{"compound": "Sc3Pd2Cu", "space_group": "P-3m1", "method": "DFT (r2SCAN)", "E_form [eV/atom]": -0.69}
{"compound": "LAMOX", "space_group": "P1", "method": "DFT (r2SCAN)", "CBM effective mass [mₑ]": 5.70}
{"compound": "Y2Ni4AlGe3", "space_group": "P-4m2", "method": "DFT (r2SCAN)", "N(E_F) [per eV per atom]": 0.55}
{"compound": "TaRu2", "space_group": "Cmmm", "method": "DFT (r2SCAN)", "zz component of the Ta electric-field-gradient tensor in its principal axis system [×10²¹ V/m²]": 2.27, "electric field gradient asymmetry η at the tantalum nucleus": 0.73, "magnitude of C_Q(Ta) [MHz]": 174, "highest zero-field quadrupole resonance frequency of the Ta nuclei [MHz]": 35.2}
{"compound": "YbP5", "space_group": "P21/m", "method": "DFT (r2SCAN)", "elastic stiffness constant C11 [GPa]": 72.1, "elastic stiffness constant C12 [GPa]": 34.2, "elastic stiffness constant C13 [GPa]": 24.1, "elastic stiffness constant C22 [GPa]": 150, "elastic stiffness constant C23 [GPa]": 20.9, "elastic stiffness constant C33 [GPa]": 137}
{"compound": "NiIrAs6", "space_group": "C2/m", "method": "DFT (r2SCAN)", "density of states at the Fermi level with spin-orbit coupling [per eV per atom]": 0.38}
{"compound": "Sr2GaGeP", "space_group": "P21/m", "method": "r2SCAN+rVV10", "B/G": 1.70, "v_l [km s⁻¹]": 4.17, "transverse sound velocity [km s⁻¹]": 2.39, "mean acoustic wave velocity [km s⁻¹]": 2.66, "Debye temperature T_D [K]": 260, "κ_min [W/mK]": 0.54}
{"compound": "LaFeGa3", "space_group": "Pm-3m", "method": "DFT (r2SCAN)", "wavelength at the reflectance minimum [nm]": 480, "reflectance at the dip [%]": 43}